the reaction MoO2(NH2)Cl2* → MoO2(NH)Cl2* + H* on Mo/N-terminated β-Mo2N(001) by r2SCAN+rVV10//rev-vdW-DF2 (remark: this method puts whole depositions too far uphill) => reaction energy at infinite separation of the adsorbed species 0.60 eV
the reaction HI* + Cl* → HCl* + I* on Rh(111) by r2SCAN+rVV10//rev-vdW-DF2 (remark: not checked against measurements; the slab's lower magnetic state isn't used) => reaction energy at infinite separation of the adsorbed species -0.53 eV
a-SiO2 (4.1 OH/nm²), reaction [C7H17NO2Si]H* + MoCl5 → [C7H17NO2Si]MoCl4* + HCl at a full inhibitor layer of (3-aminopropyl)triethoxysilane (bound by APTES + H* → SiC7H18NO2* + C2H6O; 1.4 per nm²), less one molecule per cell,, 1.45 nm² cell by optB88-vdW//r2SCAN+rVV10 (remark: not checked against measurements; one patch of a glass that a learned potential made; the separated products may be too high; the slab has a lower form) => reaction energy from the separated reactants to the separated products -0.16 eV
AlHF2_ads → AlF2_ads + H_ads on aluminum-terminated Al3Ta(110) by r2SCAN+rVV10//rev-vdW-DF2 (remark: this method puts whole depositions too far uphill) => reaction energy at infinite separation of the adsorbed species 0.80 eV
amorphous Si3N4 with 4.3 F and 4.3 NH per nm², reaction Mo(CO)6 → Mo(CO)5* + CO, 1.16 nm² cell by r2SCAN+rVV10 (remark: not checked against measurements; its edge-sharing tetrahedra may be unusually reactive; one patch of a glass that a learned potential made; the slab has a lower form) => adsorbed-product state energy with respect to the isolated reactants 0.10 eV, reaction energy from the separated reactants to the separated products 0.36 eV, product desorption energy 0.25 eV
reaction MoH(Cp)* → Mo(Cp)* + H* on Si-terminated tetragonal MoSi2(112) by optB88-vdW//rev-vdW-DF2 (remark: this method puts whole depositions too far uphill) => reaction energy at infinite separation of the adsorbed species -0.88 eV
the reaction Ir(MeCp)* + O* → Ir(cyclo[C(CH2)CHCHCHCH])* + OH* on Ir(111) by RPBE//rev-vdW-DF2 (remark: this method puts whole depositions too far uphill) => reaction energy at infinite separation of the adsorbed species 0.69 eV
dissociation of adsorbed HF into adsorbed F and H on Al-terminated θ-CuAl2(001) by optB88-vdW//rev-vdW-DF2 (remark: not checked against measurements) => reaction energy at infinite separation of the adsorbed species -1.82 eV